Calculated properties

PBEsol run on PdNiInSb (Pmn2₁) finished: volume = 17.8 Å³ per atom
PET-OMat-S (machine-learned potential) run on CdZnSeTe (R3m) finished: volume = 29.8 Å³ per atom